Simulation summary

La6SnO12 in R-3, neutral lanthanum self-interstitial, supercell size: 38 atoms
functional: HSE06 hybrid DFT
density of states within about 0.4 eV of the Fermi level: 0.641 states/eV per atom

Mo3VS5Se3 in P3m1
functional: mBEEF
density of states within about 0.4 eV of the Fermi level: 0.111 states/eV per atom
spin polarisation near the Fermi level: -28.28 %
largest spin moment on one atom: 1.146 μB